{"compound": "Mg segregant at the Σ11 (113)[1-10] STGB in fcc Cu", "system": "most stable site, one solute atom per 0.85 nm²", "method": "r²SCAN", "distance between the magnesium solute and its closest copper neighbor [angstrom]": 2.59, "atoms-in-molecules (AIM) charge of the Mg solute atom [e]": 1.59, "V_Voronoi of the Mg solute [Å³]": 13.0}
{"compound": "magnesium substituting for copper at the (211) twin boundary in θ-CuAl2", "system": "most stable site, one solute atom per 0.74 nm²", "method": "r²SCAN", "remark": "a lower, rearranged form isn't counted", "distance between the magnesium solute and its closest copper neighbor [angstrom]": 2.42, "distance between the magnesium solute and its closest aluminum neighbor [angstrom]": 2.71, "atoms-in-molecules (AIM) charge of the Mg solute atom [e]": 1.55, "V_Voronoi of the Mg solute [Å³]": 14.2}